Calculated properties

## ordered In0.75Ga0.25P [P-43m, cubic], He_i× defect, 32-atom cell, from the pure elements
PBEsol results
E_f: 0.64 eV

## Mg3Sn [P63/mmc], neutral Sn-on-Mg antisite, 24-atom cell, Sn-rich
PET-OMAD-S (machine-learned potential) results
E_f: -0.13 eV

## LaB6 [Pm-3m, cubic], V_La× defect, 28-atom cell, B-rich
rSCAN results
remark: doubtful: it includes the strain energy of another functional's geometry
E_f: -0.04 eV

## AsSbSe3 [Pnma], neutral Se interstitial, 40-atom cell, from the pure elements
rVV10 results
E_f: 0.93 eV